r²SCAN gives Pd2Ag (C2/m) an elastic constant (C46) of 4.0 GPa.
r²SCAN gives La2AuGe3 (C2/m) a states at the Fermi level per eV per atom of its element (La 5d) of 0.95, a states at the Fermi level per eV per atom of its element (La 4f) of 0.086, a states at the Fermi level per eV per atom of its element (Au 5d) of 0.10, a states at the Fermi level per eV per atom of its element (Ge 4s) of 0.018 and a states at the Fermi level per eV per atom of its element (Ge 4p) of 0.14.
r²SCAN gives HfP2 (hafnium diphosphide) (I4/mcm) a daylight through a 10 nm film of 34 %, a width of hyperbolic range of 0.03 eV and a mean interband ε2 from 800 to 2500 nm of 5.6.
r²SCAN gives Sc2Ni12P7 (P-6) a states at the Fermi level of 0.52 per eV per atom.